Calculated properties

a-InGaZnO4 cooled at a rate of 3 × 10¹² K/s, In atom (with a share of the trapped electrons; neighbours O at 2.06, 2.12, 2.46 and 2.51 Å; nearest metal In at 2.96 Å; 1.78 Å from the defect) at an O vacancy (charge 0; the missing O was bonded to 2 In and 1 Zn; nearest metals In at 1.8 Å, In at 1.9 Å, Zn at 2.0 Å, Ga at 3.0 Å and Zn at 3.4 Å) by r2SCAN (remark: not checked against measurements; a learned potential made the glass; with the core hole its sign may differ) → In 1s binding energy shift without final-state effects, relative to the In average in the defect-free film 0.27 eV, initial-state contribution to the In 1s binding energy shift, referenced to the same atom with no defect present 0.33 eV